Computed values

crystal & symmetry & theory & remark & result \\
\hline
C12H12CuN2O6 & No. 9 & r2SCAN+rVV10 & - & Bader partial charge averaged over N sites -1.32 e; Bader partial charge averaged over H sites 0.28 e; Bader partial charge averaged over Cu sites 1.20 e; Bader partial charge averaged over C sites 0.46 e; Bader partial charge averaged over O sites -1.24 e \\
BiK2RbCl6 & No. 146 & r2SCAN shifted to the HSE06 gap with spin–orbit coupling & - & n_∞ 1.73; high-frequency relative permittivity 2.99; real refractive index (589 nm) 1.78; long-wavelength refractive-index anisotropy 0.010; optical birefringence at 589 nm 0.012; Abbe value 17 \\
Fe6IrSi & P4/mmm & DFT (r2SCAN) & - & average volume per atom 12.1 Å3/atom \\
AmO3H3 & No. 176 & DFT (r2SCAN) & - & electron effective mass for density of states calculations 27 m_e; N_C (300 K) 3.6e+21 cm⁻³; energy distance to the next-lowest conduction band with the same spin orientation 0.00 eV; m_h* 28 m_e; valence-band density-of-states effective mass 20 m_e; valence band effective density of states N_v at 300 K 2.2e+21 cm⁻³ \\
Ir7La3Ge2 & No. 166 & DFT (r2SCAN) & - & C11 298 GPa; C12 119 GPa; C13 131 GPa; C33 321 GPa; C44 63.8 GPa; C14 13.9 GPa \\
TlCuNpTe3 & Cmcm & r2SCAN+rVV10 shifted to the HSE06 gap & - & calculated absorption onset energy minus bandgap 0.29 eV; energy at which direct absorption first reaches 10 per micrometre 1.52 eV; α_direct at λ = 589 nm 24 per μm; limiting efficiency of a 0.5-micrometre-thick solar cell based on the direct absorption spectrum 24.5 % \\
CuRh3Y2 & No. 166 & DFT (r2SCAN) & - & reflection dip wavelength λ_dip 600 nm; dip reflectance 56 % \\
CuAu4 & I4/mmm & DFT (r2SCAN) & - & unscreened free-electron (Drude) plasma energy 8.72 eV; smallest principal Drude plasma energy ħω_p 8.37 eV; localized surface plasmon resonance quality factor −ε_1/ε_2 at 633 nm 1.9; solar-weighted absorptance of an optically thick sample 21 %; T_vis of a 10 nm film 49 %; mean imaginary dielectric constant ε₂ due to interband transitions at wavelengths of 800 to 2500 nm 4.6 \\
C20H10CoN12 & P-1 & r2SCAN+rVV10 & - & m_h at 10° to [100] 5.3 m_e; effective mass of holes at 11° to the b-axis 8.9 m_e \\
C6H18FeHgN4Sb2Se5 & No. 2 & r2SCAN+rVV10 & - & heat of formation -0.21 eV per atom \\
SrCeO2Br & Cmc21 & r2SCAN+U & - & heat of formation -3.22 eV per atom \\
C12H9FOS2 & No. 4 & r2SCAN+rVV10 shifted to the HSE06 gap & - & n_∞ 1.89; high-frequency relative permittivity 3.56; real refractive index (589 nm) 1.98; long-wavelength refractive-index anisotropy 0.269; optical birefringence at 589 nm 0.349; Abbe value 11 \\
ordered Ba0.5Ca0.5RhIn2 & No. 38 & DFT (r2SCAN) & - & barium electric field gradient (V_zz) 3.74 ×10²¹ V/m²; EFG asymmetry (Ba) 0.17; Ba quadrupolar coupling magnitude 21.3 MHz; position of the highest-frequency peak in the barium NQR spectrum 10.7 MHz; calcium electric field gradient (V_zz) -3.18 ×10²¹ V/m²; EFG asymmetry (Ca) 0.75 \\
PdAg2Br8 & No. 12 & r2SCAN+rVV10 & - & Bader partial charge averaged over Ag sites 0.54 e; Bader partial charge averaged over Pd sites 0.71 e; Bader partial charge averaged over Br sites -0.22 e \\
Pt4PdCa2Sb3 & No. 115 & DFT (r2SCAN) & - & calculated band gap with SOC 0.00 eV \\
WTa2Sc3C6 & No. 12 & DFT (r2SCAN) & - & tantalum electric field gradient (V_zz) -11.5 ×10²¹ V/m²; EFG asymmetry (Ta) 0.00; Ta quadrupolar coupling magnitude 880 MHz; position of the highest-frequency peak in the tantalum NQR spectrum 189 MHz; tungsten electric field gradient (V_zz) -8.87 ×10²¹ V/m²; EFG asymmetry (W) 0.03 \\
BiLiB2O5 & No. 15 & r2SCAN shifted to the HSE06 gap & - & refractive index n along [010] at λ = 589 nm 1.83; refractive index along the c axis at 589 nm 1.85; n(589 nm) for E ⊥ bc 1.95 \\
Ta2Zr2C3 & No. 12 & DFT (r2SCAN) & - & incompressibility 220 GPa \\
U2InTl3Se6 & No. 12 & r2SCAN+rVV10 & - & number of electrons in occupied 6s states per Tl atom 1.9; normalized first moment of the occupied Tl 6s projected density of states about E_F -5.52 eV; number of electrons in occupied 6p states per Tl atom 0.9; number of electrons in occupied 5s states per In atom 1.2; normalized first moment of the occupied In 5s projected density of states about E_F -5.38 eV; number of electrons in occupied 5p states per In atom 1.4 \\
Zr2RuIn & P2/m & DFT (r2SCAN) & - & imaginary part of the interband dielectric function at 0.5 eV 50; imaginary part of the interband dielectric function at 0.75 eV 31; imaginary part of the interband dielectric function at 1 eV 27; imaginary part of the interband dielectric function at 1.25 eV 31; imaginary part of the interband dielectric function at 1.5 eV 34; imaginary part of the interband dielectric function at 2 eV 27 \\
Zn3IrNi2La3 & No. 189 & DFT (r2SCAN) & - & optical dielectric constant (real part, 633 nm) -6.1; imaginary part of the dielectric function at 633 nm 17 \\
VK2Cl4F2 & No. 12 & r2SCAN+U+rVV10 & - & Bader partial charge averaged over K sites 0.88 e; Bader partial charge averaged over V sites 2.14 e; Bader partial charge averaged over Cl sites -0.65 e; Bader partial charge averaged over F sites -0.65 e \\
KNpN2 & C2/m & DFT (r2SCAN) & - & distance between the nearest neptunium and nitrogen atoms 1.97 Å; distance between the nearest potassium and nitrogen atoms 2.91 Å \\
Sn2Al3FeY3 & No. 189 & DFT (r2SCAN) & - & N_4d(E_F) of Y in states/(eV·Y atom) 0.20; N_3d(E_F) of Fe in states/(eV·Fe atom) 0.67; N_3p(E_F) of Al in states/(eV·Al atom) 0.033; N_5s(E_F) of Sn in states/(eV·Sn atom) 0.001; N_5p(E_F) of Sn in states/(eV·Sn atom) 0.074 \\
CuMnSb2Se5 & Cmc21 & r2SCAN+rVV10 & metallic, and in good metals electrons carry most of the heat & B/G 1.87; longitudinal wave speed c_L 2.89 km s⁻¹; S-wave velocity V_S 1.62 km s⁻¹; average acoustic velocity 1.80 km s⁻¹; Θ_D 186 K; κ_ph,min 0.41 W/mK \\
Li8TaNb7O24 & R3 & DFT (r2SCAN) & - & band gap pressure coefficient 8.3 meV/GPa; calculated derivative of the band gap with respect to ln V -0.98 eV; bulk modulus of elasticity 118 GPa \\
ordered K0.5Li0.5YTe2 & No. 63 & r2SCAN+rVV10 & - & average volume per atom 31.8 Å3/atom \\
In2Ca3P4 & No. 58 & r2SCAN with spin–orbit coupling & - & valence-band spin splitting 0.00 meV; α (VB spin splitting) 0.00 eV Å; conduction band spin-splitting energy 0.00 meV; conduction band spin splitting parameter α_c 0.00 eV Å \\
trisilver arsenate & No. 161 & DFT (r2SCAN) & - & number of electrons in occupied 4d states per Ag atom 9.9; occupied Ag 4d band center relative to the valence band maximum -2.21 eV; number of electrons in occupied 4s states per As atom 0.5; occupied As 4s band center relative to the valence band maximum -9.59 eV; number of electrons in occupied 4p states per As atom 1.2; occupied As 4p band center relative to the valence band maximum -6.03 eV \\
CoFeP & No. 189 & DFT (r2SCAN) & - & iron electric field gradient (V_zz) -6.15 ×10²¹ V/m²; EFG asymmetry (Fe) 0.83; cobalt electric field gradient (V_zz) 0.74 ×10²¹ V/m²; EFG asymmetry (Co) 0.12; Co quadrupolar coupling magnitude 7.53 MHz; position of the highest-frequency peak in the cobalt NQR spectrum 1.61 MHz \\
Al5Cu2Hf & No. 139 & DFT (r2SCAN) & - & heat of formation -0.32 eV per atom \\
Tl3SmAc2Se6 & C2/m & r2SCAN+rVV10 & - & E(VB) − E(VB−1) 0.98 eV \\